Task: estimate the DFT (PBEsol) result for Mo2SiGe (No. 65).
Answer: lowest optical phonon at the zone centre (negative if imaginary) -148.5 cm⁻¹

Q: What does DFT (r2SCAN) give for Cs4BaSr3Bi4 (No. 121) ((001) biaxial strain, ε∥ = +1.6%, ε⊥ = 0)?
A: The lowest optical phonon at the zone centre (negative if imaginary) is 22.55 cm⁻¹.

Task: estimate the hybrid DFT (HSE06) result for Fe2Co3Si (No. 164).
Answer: elastic constant C13 105.8 GPa, elastic constant C33 404.1 GPa, elastic constant C44 108.0 GPa, largest spin moment on one atom 3.321 μB, Poisson's ratio (Hill average) 0.253 and longitudinal speed of sound in a polycrystal 6.881 km/s

Q: What does GAM give for Hg3ZnSeTe3 (No. 25) (biaxially strained by +2.4% in the (001) plane) (remark: without LO-TO splitting)?
A: The highest zone-center phonon is 139 cm-1.

Q: What does DFT (PBEsol) give for Si2CSn (No. 42) ((010) biaxial strain, ε∥ = +3%, ε⊥ = 0)?
A: The energy relative to the unstrained cell is 23.17 meV/atom and the mean in-plane stress, positive in tension is 6.333 GPa.

Task: estimate the HSEsol result for Ti2In (No. 63).
Answer: lowest optical phonon at the zone centre (negative if imaginary) 28.68 cm⁻¹

Task: estimate the rVV10 result for HfZrTa2Se8 (No. 12).
Answer: formation energy -0.98 eV/atom

Q: What does LDA (VWN) give for NbZnPt2 (No. 123) (remark: doubtful: it includes the strain energy of another functional's geometry)?
A: The energy of mixing from NbPt and ZnPt in the P4/mmm structure is 267.7 meV/atom.

Task: estimate the DFT (r2SCAN) result for LiCuSc2Se4 (No. 121) (under +1.8% shear between [100] and [001]).
Answer: lowest optical phonon at the zone centre (negative if imaginary) 60.19 cm⁻¹, mean electronic relative permittivity 6.233 and long-wavelength refractive index (mean over directions) 2.497

Task: estimate the optB88-vdW result for Al2RuPd (Fm-3m).
Answer: density of states within about 0.2 eV of the Fermi level 0.369 states/eV per atom

Task: estimate the PET-OMAD-S (machine-learned potential) result for Li3YAs2 (No. 164).
Answer: shear modulus (Hill average) 45.25 GPa, Young's modulus (Hill average) 106.2 GPa, elastic constant C11 125.2 GPa, elastic constant C12 23.37 GPa, elastic constant C13 20.63 GPa and elastic constant C33 110.2 GPa

Q: What does PET-MAD-S 1.6 (machine-learned potential) give for Ba2Ca4Sr3Mg3 (No. 12)?
A: The bulk modulus is 15 GPa.

Q: What does optB88-vdW give for LiZrIn6 (P4/mmm)?
A: The density of states within about 0.2 eV of the Fermi level is 0.423 states/eV per atom.

Q: What does DFT (r2SCAN) give for NaLa2NbO6 (No. 146)?
A: The formation energy is -3.24 eV/atom.

Task: estimate the PET-OMAD-S (machine-learned potential) result for CsTlY2Se4 (No. 187).
Answer: elastic constant C44 23.26 GPa, Poisson's ratio (Hill average) 0.268, longitudinal speed of sound in a polycrystal 3.429 km/s, transverse speed of sound in a polycrystal 1.929 km/s and elastic Debye temperature 207.1 K

Task: estimate the r²SCAN+D4 result for LiBiS2 (No. 166).
Answer: volume 27.6 Å³/atom

Task: estimate the hybrid DFT (HSE06) result for GaAl3N2P2 (No. 156) (biaxially strained by +4.5% in the (0001) plane).
Answer: calculated band gap 0.45 eV

Q: What does DFT (PBEsol) give for Zr2Te3SeCl4 (No. 8) (under +3% shear between [100] and [010]) (remark: doubtful: it relaxed to a cell whose proportions differ from the given one's by over 8%)?
A: The energy relative to the unstrained cell is 1.909 meV/atom and the shear stress is 0.729 GPa.

Q: What does MACE-MPA-0 (machine-learned potential) give for Ba4O3 (No. 215) (biaxially strained by +1.2% in the (111) plane)?
A: The energy relative to the unstrained cell is 1.223 meV/atom and the mean in-plane stress, positive in tension is 0.481 GPa.

Task: estimate the WC result for NbRhPb (No. 216).
Answer: formation energy -0.18 eV/atom

Task: estimate the DFT-LDA result for zinc-blende GaP (F-43m).
Answer: formation energy -0.39 eV/atom
Experimentally, GaP (F-43m) has a formation enthalpy of -102.5 kJ/mol (cubic, 298 K).

Q: What does DFT (r2SCAN) give for Sr2PdPtO6 (No. 149)?
A: The static dielectric constant is 10.0.

Q: What does hybrid DFT (HSE06) give for ReB3 (No. 166)?
A: The formation energy is -0.12 eV/atom.

Task: estimate the hybrid DFT (HSE06) result for Sr2PdLiN (No. 123) (remark: without LO-TO splitting).
Answer: highest zone-center phonon 549 cm-1